- tetragonal CaMg₄Pd₅ in P4/mmm: DFT-r2SCAN number of electrons in occupied 4d states per Pd atom 9.7, Pd 4d-band center vs. E_F (occupied states) -3.11 eV
- orthorhombic Na₂Cd(PO₄)F in Pnma: DFT-r2SCAN number of electrons in occupied 2p states per F atom 5.8, barycentre of the filled part of the F 2p band referenced to the valence band edge E_v -2.51 eV